Computed values

compound & symmetry & system & functional & electronic density of states near the Fermi level (within about 0.4 eV) [states/eV per atom] \\
\hline
Sr2Cu3ZnSn4 & P-4m2 & neutral Zn-on-Sn antisite (site 3 of 3), 30-atom cell & r2SCAN & 0.365 \\
hexagonal LaPd3Ni2 & P6/mmm & - & vdW-DF-C09 & 1.136 \\
B2 nickel monoaluminide & Pm-3m & ruthenium-for-nickel substitution, substituted fraction x = 1/16 & PBEsol & 0.447 \\
tetragonal Y3Ag2Al & P4/mmm & - & SCAN+rVV10 & 0.569 \\
TiMo5Al2 & P-4m2 & - & r2SCAN+D3(BJ)-ATM & 0.590 \\
monoclinic In4Al2N5As & Cm & silicon-for-aluminum substitution (4-fold site), substituted fraction x = 1/6 & PBEsol & 0.133 \\
trigonal Zr2TiMo3N6 & P312 & - & PBEsol & 0.338 \\
WMoRh2 & I4/mmm & neutral Rh vacancy, 32-atom cell & TM & 0.683 \\
AlB2-type yttrium diboride & P6/mmm & - & SG4 & 0.347 \\
tetragonal Cr5B2Ge & I4/mcm & neutral boron-site vacancy, 32-atom simulation cell & SCAN & 0.935 \\
CaAuZn2Ge & I4mm & neutral Ge-on-Au antisite, 25-atom cell & HSE06 & 0.257 \\
cubic WMn2 & Fd-3m & iron-for-manganese substitution, substituted fraction x = 1/16 & PBEsol & 1.252 \\